Computed values

akimotoite (MgSiO3) (R-3), Fe substituting for Si, 12.5% Fe by DFT-PBEsol -> total spin magnetic moment of the cell 2 Bohr magnetons, maximum local spin moment 1.634 Bohr magnetons